First-principles data

ωB97M-V/SMD//B3LYP-D4 predicts that TS3 for Si–O cleavage by H2SO4 in the SiO2 cluster model Si(OSiH3)F2-OSiH3 in aqueous solution (3 further explicit waters, etchant at 1 mol/L, its parts already together, associative path; at this point: Si-O breaks and H transfer) has a WBI of the Si–O bond to the leaving group of 0.30, a central Si atomic charge (IAO) of 1.99 e and an IAO-derived partial atomic charge on the O being displaced of -0.84 e.